Crystal, Space group, Method, Result
MgZn₂CdS₃Se, "Cm, monoclinic", PET-OMAD-S (machine-learned potential), isotropic shear modulus μ (Hill approximation) 22.70 GPa; aggregate Young's modulus Y (VRH) 60.80 GPa; highest Gamma-point phonon wavenumber of the calculated cell 331.6 cm-1; enthalpy of mixing ΔH_mix from the Cm end members MgCd₃S₃Se and MgZn₃S₃Se 8.748 meV atom⁻¹; Voigt-Reuss-Hill Poisson ratio ν_VRH 0.339; polycrystalline P-wave velocity 4.732 km s⁻¹
TiRuNi₂, "P4/mmm, tetragonal", MACE-MPA-0 (machine-learned potential), isotropic shear modulus μ (Hill approximation) 88.84 GPa; aggregate Young's modulus Y (VRH) 230.8 GPa; elastic stiffness constant C11 256.5 GPa; elastic stiffness constant C12 174.4 GPa; elastic stiffness constant C13 148.2 GPa; elastic stiffness constant C33 267.7 GPa
HfGeO₄, "I4₁/amd, tetragonal", SevenNet-l3i5 (machine-learned potential), isotropic shear modulus μ (Hill approximation) 87.78 GPa; aggregate Young's modulus Y (VRH) 230.2 GPa; elastic stiffness constant C11 360.3 GPa; elastic stiffness constant C12 77.91 GPa; elastic stiffness constant C13 134.7 GPa; elastic stiffness constant C33 433.7 GPa
Mo₂WMn₆Pt₃, "C2/m, monoclinic", MACE-MPA-0 (machine-learned potential), isotropic shear modulus μ (Hill approximation) 83.04 GPa; aggregate Young's modulus Y (VRH) 215.2 GPa; highest Gamma-point phonon wavenumber of the calculated cell 244.8 cm-1; enthalpy of mixing ΔH_mix from the P4/mmm end members MoMn₂Pt and WMn₂Pt 3.891 meV atom⁻¹; Voigt-Reuss-Hill Poisson ratio ν_VRH 0.296; polycrystalline P-wave velocity 4.742 km s⁻¹
ReAlSn, "I4mm, tetragonal", DFT-PBEsol, isotropic shear modulus μ (Hill approximation) 125.4 GPa; aggregate Young's modulus Y (VRH) 304.9 GPa; elastic stiffness constant C11 305.6 GPa; elastic stiffness constant C12 115.9 GPa; elastic stiffness constant C13 114.0 GPa
RbAu₃S₂, "P3̄m1, trigonal", PET-MAD-S 1.6+D3(BJ) (machine-learned potential), isotropic shear modulus μ (Hill approximation) 6.43 GPa; aggregate Young's modulus Y (VRH) 17.27 GPa; elastic stiffness constant C11 26.88 GPa; elastic stiffness constant C12 18.88 GPa; elastic stiffness constant C13 12.52 GPa; elastic stiffness constant C33 24.31 GPa
Ba₃MgCd₂O₆, "C2, monoclinic", MACE-MPA-0+D3(BJ) (machine-learned potential), isotropic shear modulus μ (Hill approximation) 22.79 GPa; aggregate Young's modulus Y (VRH) 61.78 GPa; highest Gamma-point phonon wavenumber of the calculated cell 572.1 cm-1; enthalpy of mixing ΔH_mix from the P3121 end members BaMgO₂ and BaCdO₂ -0.030 meV atom⁻¹; Voigt-Reuss-Hill Poisson ratio ν_VRH 0.355; polycrystalline P-wave velocity 4.284 km s⁻¹
CuGa3As2Te2, P-4m2, PET-MAD-S 1.6 (machine-learned potential), isotropic shear modulus μ (Hill approximation) 31.81 GPa; aggregate Young's modulus Y (VRH) 80.29 GPa; elastic stiffness constant C11 103.8 GPa; elastic stiffness constant C12 22.13 GPa; elastic stiffness constant C13 42.08 GPa; elastic stiffness constant C33 85.85 GPa
Cu₂AlGaCl₈, "C2, monoclinic", DFT-PBEsol, isotropic shear modulus μ (Hill approximation) 6.38 GPa; aggregate Young's modulus Y (VRH) 14.97 GPa; highest Gamma-point phonon wavenumber of the calculated cell 478.9 cm-1; enthalpy of mixing ΔH_mix from the I4̄ end members CuGaCl₄ and CuAlCl₄ -0.039 meV atom⁻¹; Voigt-Reuss-Hill Poisson ratio ν_VRH 0.173; polycrystalline P-wave velocity 2.394 km s⁻¹
RbK2Cu3P2, R-3m, MACE-MPA-0 (machine-learned potential), isotropic shear modulus μ (Hill approximation) 10.41 GPa; aggregate Young's modulus Y (VRH) 26.83 GPa; elastic stiffness constant C11 34.02 GPa; elastic stiffness constant C12 9.69 GPa; elastic stiffness constant C13 16.11 GPa; elastic stiffness constant C33 42.45 GPa
MgIn₂SnAs₄, "I4̄2m, tetragonal", DFT-PBEsol, isotropic shear modulus μ (Hill approximation) 23.81 GPa; aggregate Young's modulus Y (VRH) 62.17 GPa; elastic stiffness constant C11 73.98 GPa; elastic stiffness constant C12 43.11 GPa; elastic stiffness constant C13 43.08 GPa; elastic stiffness constant C33 73.17 GPa
SrCdOSe, P63mc, MACE-MPA-0 (machine-learned potential), isotropic shear modulus μ (Hill approximation) 20.86 GPa; aggregate Young's modulus Y (VRH) 54.58 GPa; elastic stiffness constant C11 78.97 GPa; elastic stiffness constant C12 35.60 GPa; elastic stiffness constant C13 32.63 GPa; elastic stiffness constant C33 68.11 GPa